Calculated properties

According to PBE, BaPb3S2Se2 (space group R-3m) has a calculated electronic band gap of 0.8 eV.

At the rigid-ion Morse (force field) level, cubic BaTiO3 (space group Pm-3m) (+2.4% biaxial strain in the (111) plane, other dimensions held) shows a strain energy of 17.77 meV/atom and an average in-plane normal stress (+ tensile, − compressive) of 8.728 GPa.